{"formula": "monoclinic Mg2CuInSe4", "sg": "Cm", "case": "Hf replacing In, 1 in every 6 substituted", "xc": "r2SCAN+D3(BJ)", "calculated widest gap near the Fermi level [eV]": 0.399, "calculated gap between filled and empty levels [eV]": 0.000}
{"formula": "hexagonal ZrTaMo2S8", "sg": "P-6m2", "case": "neutral antisite Mo on the S sublattice (site 2 of 4), 36-atom host supercell, chemical potentials taken from the elemental phases", "xc": "PET-MAD-S 1.6 (machine-learned potential)", "remark": "doubtful: it includes the strain energy of another functional's geometry", "formation energy [eV]": 3.65}